Formula	Space group	Functional	Electron effective mass m* [m_0]
Al$_{2}$SiO$_{5}$	No. 63	mBJ	0.45